Calculated properties

compound; space group; system; theory; result
BeCd3O4; Pmn21; Li_Be; the study of a defect (r2SCAN, against HSE06's band edges, with one trapped carrier's self-interaction removed); "ΔEf of the defect at midgap under optimal growth conditions for its formation 1.55 eV; ΔHf of the defect at EF = E_VBM + Eg/2 on its energetically preferred site, in its most favorable growth limit 1.55 eV"
ordered InAs0.75P0.25; Pmm2; Cd_In; the study of a defect (r2SCAN+rVV10, against HSE06's band edges); "ΔEf of the defect at midgap under optimal growth conditions for its formation 0.48 eV; ΔHf of the defect at EF = E_VBM + Eg/2 on its energetically preferred site, in its most favorable growth limit 0.48 eV"
ordered InSb0.5As0.5; P-4m2; F_i; the study of a defect (r2SCAN+rVV10, against HSE06's band edges); "ΔEf of the defect at midgap under optimal growth conditions for its formation 0.79 eV; midgap interstitial formation energy E_form relative to the elemental phase -2.85 eV"
Ag2CuPTe4; I-4; interstitial Ga; the study of a defect (r2SCAN+rVV10, against HSE06's band edges); "ΔEf of the defect at midgap under optimal growth conditions for its formation 1.92 eV; midgap interstitial formation energy E_form relative to the elemental phase 0.76 eV"
scheelite-type ErO4V; -; O_i; the study of a defect (r2SCAN, against HSE06's band edges); "ΔEf of the defect at midgap under optimal growth conditions for its formation 2.98 eV; midgap interstitial formation energy E_form relative to the elemental phase 1.88 eV"
MgTiN2; R-3m; Sb on Ti's site; the study of a defect (r2SCAN, against HSE06's band edges); ΔEf of the defect at midgap under optimal growth conditions for its formation 1.97 eV
ordered In0.125Ga0.875As; F-43m; Mg_i; the study of a defect (r2SCAN, against HSE06's band edges); "ΔEf of the defect at midgap under optimal growth conditions for its formation 1.65 eV; midgap interstitial formation energy E_form relative to the elemental phase 0.85 eV"
As4BeCdSi2; I-4; Ga_Si; the study of a defect (r2SCAN, against HSE06's band edges); ΔEf of the defect at midgap under optimal growth conditions for its formation -0.21 eV
B8 MgTe; -; Br_Te; the study of a defect (r2SCAN+rVV10, against HSE06's band edges); ΔEf of the defect at midgap under optimal growth conditions for its formation -0.28 eV
ZnO; F-43m; Cu on Zn's site; the study of a defect (r2SCAN, against HSE06's band edges); ΔEf of the defect at midgap under optimal growth conditions for its formation 0.83 eV
Bi2O6S; C2/c; Fe_i; the study of a defect (r2SCAN, against HSE06's band edges); "ΔEf of the defect at midgap under optimal growth conditions for its formation 2.73 eV; midgap interstitial formation energy E_form relative to the elemental phase 1.54 eV"
ordered Mg0.8Cd0.2Te; P3m1; Ag_Cd; the study of a defect (r2SCAN+rVV10, against HSE06's band edges, with one trapped carrier's self-interaction removed); ΔEf of the defect at midgap under optimal growth conditions for its formation 0.21 eV
Ag3Hg2In3Te8; P-4; interstitial Ni; the study of a defect (r2SCAN+rVV10, against HSE06's band edges); "ΔEf of the defect at midgap under optimal growth conditions for its formation 1.58 eV; midgap interstitial formation energy E_form relative to the elemental phase 1.33 eV"
Al3Ca3O14SbSi2; P321; H_i; the study of a defect (r2SCAN, against HSE06's band edges); ΔEf of the defect at midgap under optimal growth conditions for its formation 0.48 eV
Ag2CdSSe3Si; Cm; As_S; the study of a defect (r2SCAN+rVV10, against HSE06's band edges); ΔEf of the defect at midgap under optimal growth conditions for its formation 0.83 eV
Hf2Lu2O7; C2/m; Ni_i; the study of a defect (r2SCAN, against HSE06's band edges); "ΔEf of the defect at midgap under optimal growth conditions for its formation 1.59 eV; midgap interstitial formation energy E_form relative to the elemental phase 1.59 eV"